Computed values

zinc-blende ZnS (F-43m), vacancy of Zn next to interstitial H, charge -1, atom: S with 1 H at 1.36 Å and 3 Zn at 2.38 to 2.39 Å, 1.4 Å from the defect by r²SCAN ΔSCF (remark: such values missed their lab check, which had only other elements) => core-level S 2p binding-energy shift (relative to the perfect crystal) 0.76 eV, initial-state part of the S 2p shift (relative to the perfect crystal) 0.48 eV, final-state (screening) part of the S 2p shift (relative to the perfect crystal) 0.28 eV
monoclinic HfO2 (#14), (Y_Hf + S_O) complex, charge +3, on the O site with 3 Hf at 2.04 to 2.14 Å, atom: S with 3 O at 1.64 to 2.02 Å, 3 Hf at 2.52 to 3.03 Å and 1 Y at 3.09 Å, part of the defect by HSE06 ΔSCF on r²SCAN geometries (remark: such values missed their lab check, which had only other elements) => core-level S 2p binding-energy shift (relative to S on O's site at charge 0) 5.93 eV